Calculated properties

Compound; Space group; System; Functional; Remark; Substitution energy E_sub [eV]
rock-salt InAs; Fm-3m; Ni substituting for In, 1 in 16; LDA; doubtful: it includes the strain energy of another functional's geometry; 0.21
Ta2W5MoN8; P1; C substituting for N (site 8 of 8), 1 in 16; r2SCAN; -; -0.17